* MnTeMoO6, sheet: HISS electron affinity 4.38 eV
* MgHg2S3(010) surface in No. 44, 12.3 Å film: hybrid DFT (HSE06) electron affinity 4.60 eV
* MgGeN2(110) surface in No. 122, 6.6 Å film: DFT (LDA) electron affinity 3.67 eV
* Cd6S5Te(100) surface in No. 5, 12.6 Å film: HSE06@PBE electron affinity 4.21 eV
* ordered SnS0.5Se1.5 in No. 8, sheet, 1 layer: TASK (remark: doubtful) electron affinity 4.82 eV
* wurtzite-derived BeSiN2(010) surface, 11.5 Å film: hybrid DFT (HSE06) electron affinity 2.36 eV
* GaTaO4(110) surface in No. 12, 7.2 Å film: SCAN electron affinity 3.14 eV
* ZrHgS2(11-20) surface in No. 166, 7.2 Å film: BLYP electron affinity 3.81 eV
* Mg2HgSe3(010) surface in No. 9, 19.1 Å film: hybrid DFT (HSE06) electron affinity 4.20 eV
* Hg5S2Se2Te(100) surface in No. 119, 8.7 Å film: hybrid DFT (HSE06) electron affinity 4.46 eV
* In2HfCl2Br4(110) surface in No. 12, 11.7 Å film: optB88-vdW electron affinity 3.98 eV
* Ga2BN3(100) surface in No. 44, 8.8 Å film: DFT (LDA) electron affinity 3.84 eV
* Fr3OI(10-10) surface in No. 194, 7.0 Å film: TM electron affinity 1.67 eV
* In3Ga3SSe5 in No. 8, sheet, 2 layers: DFT (LDA) electron affinity 4.62 eV
* MgCdZn2Te4(11-20) surface in No. 156, 11.0 Å film: r2SCAN+rVV10 electron affinity 3.32 eV
* MgSiO3 post-perovskite(110) surface in No. 63, 7.7 Å film: hybrid DFT (HSE06) electron affinity 2.50 eV
* KAsF6 in R-3m, (11-20) surface, 15.0 Å film: rVV10 electron affinity 4.19 eV
* Cu2CdSiS2Te2(110) surface in No. 42, 8.6 Å film: HSEsol electron affinity 4.80 eV
* ordered Hg0.75Zn0.25S, (010) film, about 8 Å thick (on the ordered crystal's own axes), with Te for the outermost S: hybrid DFT (HSE06) electron affinity 3.77 eV
* SnGeS3 in No. 14, sheet, 1 layer: r2SCAN+rVV10 electron affinity 3.64 eV
* Bi2S2Te in No. 160, sheet, 2 layers: mTASK (remark: doubtful) electron affinity 5.45 eV
* RaMg2S3(010) surface in No. 71, 10.4 Å film: r2SCAN+D4 electron affinity 2.32 eV
* MgPb4Se5(100) surface in No. 12, 6.1 Å film: hybrid DFT (HSE06) electron affinity 3.29 eV
* antifluorite Rb2O(110) surface in No. 225, 14.2 Å film: hybrid DFT (HSE06) electron affinity 0.96 eV